When the (010) surface of InAl3As4 (Cm) (8.2 Å film) is calculated with DFT (PBE), the computed band gap is 1.19 eV. We ran HSE06@PBE on the (010) surface of In2GaP3 (Imm2) (12.1 Å film) and found that its computed band gap is 1.87 eV. We ran DFT (PBEsol) on the (100) surface of InGaAlSb3 (Imm2) (4.4 Å film) and found that its computed band gap is 0.91 eV. When a 2D slab of In3Se2S (Cm) (2 layers) is calculated with PBE+D3, the computed band gap is 1.17 eV. We ran r2SCAN meta-GGA on the (010) TaNbAsP surface (Imm2) (3.4 Å film) and found that its computed band gap is 0.18 eV. We ran revPBE+D3(BJ) on a sheet of In2SeS (P3m1) (3 layers) and found that its computed band gap is 1.02 eV. When HfZrTi2O8 (I-4) is calculated with rev-vdW-DF2, the computed band gap is 3.16 eV. When the (11-20) GaAlNAs surface (P3m1) (7.0 Å film) is calculated with DFT-LDA, the computed band gap is 0.90 eV.